Simulation summary

With PBEsol, we obtain for Y3Tc2Ge3 (space group Cmcm) a spin polarisation of the current, negative for the minority spin of 0.0 %.